Calculated properties

| Compound | Space group | System | Method | Remark | Result |
|---|---|---|---|---|---|
| rhombohedral BaBiO3 | R-3 | +0.8% uniaxial strain along [0001] | HSE | - | calculated E_g (direct) 2.076 eV; strain energy per atom 0.429 meV per atom; uniaxial stress (tension positive) 1.039 GPa |
| monoclinic TiSn₃Se₈ | #10 | +3.6% strain along [100], no Poisson relaxation | r²SCAN+D3(BJ) | - | density of states within about 0.4 eV of the Fermi energy 0.234 states/eV per atom; strain energy per atom 10.34 meV per atom; uniaxial stress (tension positive) 3.494 GPa |
| B3As2Sb | Imm2 | +2.4% biaxial strain in the (010) plane, other dimensions held | GGA-PBEsol | without LO-TO splitting | highest phonon wavenumber at q = 0 (without LO–TO splitting) 652 cm-1 |
| monoclinic Cu₂InGaSe₃S | #8 | - | r²SCAN | - | S–neighbour distance averaged over the 4 closest atoms 2.345 angstrom; Se–neighbour distance averaged over the 4 closest atoms 2.473 angstrom |
| VPtGa | P63/mmc | - | PET-OMat-S (machine-learned potential) | not the ground state | cell volume per atom 14.8 Å3/atom |
| orthorhombic Rb₄I₃BrF₄ | #38 | uniaxial strain ∥ [001]: +1.5% | GGA-PBEsol | - | cell volume per atom 29.0 Å3/atom |
| triclinic AgC₂S₂O₆F₆ | #2 | - | HSEsol | - | calculated band gap E_g 0.00 eV |
| tetragonal V₂Ni₃ | #139 | lattice fixed to that of V₂Pd₃ | r²SCAN | - | density of states within about 0.2 eV of the Fermi energy 1.246 states/eV per atom |
| monoclinic Y₂AgF₈ | #12 | lattice fixed to that of La₂AgF₈ | optB88-vdW | - | density of states within about 0.4 eV of the Fermi energy 0.226 states/eV per atom |
| tetragonal ScZr₄TaSi₄ | #83 | - | HSE | - | calculated band gap E_g 0.00 eV |
| InScAl3N5 | R3m | - | optB88-vdW | - | electron effective mass 0.32 m₀ |
| tetragonal Zn₂SnGeN₄ | #82 | uniaxial strain ∥ [001]: -0.5% | GGA-PBEsol | - | cell volume per atom 12.3 Å3/atom |